Compound  Symmetry  Case  Theory  Result
PdNi  P3m1, no. 156  (11-20) slab, slab thickness = 4.0 Å  r²SCAN  surface energy 1.9 J/m²
CsRb3Ba4As2Sb2  I4mm, no. 107  -  PBEsol  energy of mixing from Cs2Ba2AsSb and Rb2Ba2AsSb in the P4mm structure 0.259 meV/atom
TaRh  Pmma, no. 51  Zr_Ta (site 1 of 2), substituted fraction x = 1/12  HSE06  density of states within about 0.4 eV of the Fermi level 0.646 states/eV per atom
Hf3ZrCo2  Pmc21  -  r²SCAN  density of states within about 0.4 eV of the Fermi level 0.689 states/eV per atom; shear modulus (Hill average) 44.51 GPa; Young's modulus (Hill average) 120.3 GPa; Poisson's ratio (Hill average) 0.352; longitudinal speed of sound in a polycrystal 4.132 km/s; transverse speed of sound in a polycrystal 1.976 km/s